Simulation summary

When AgSbTe2 [R-3m] is calculated with PBEsol+D3(BJ) (remark: doubtful: it includes the strain energy of another functional's geometry), the energy difference ΔE with respect to the P4/mmm phase is -50.19 meV per atom.
We ran DFT-LDA on CaBaZr2O6 [Amm2] and found that its energy difference ΔE with respect to the P4/mmm phase is -37.26 meV per atom.